We ran rev-vdW-DF2 on the reaction Ru(Me-amd)2(CO)2* → Ru(Me-amd)2(CO)* + CO* on Ru(0001) precovered with 23.9 B per nm² (1.59 nm² cell, Me-amd: N,N'-dimethylacetamidinate) (remark: this method missed its lab check on clean surfaces' barriers; the barrier may be too high, as the path starts above the reactants' lowest state; the surface itself rearranges; the search may have missed a lower arrangement of the layer) and found that its energy of the transition state relative to the gas-phase reactant is 0.01 eV.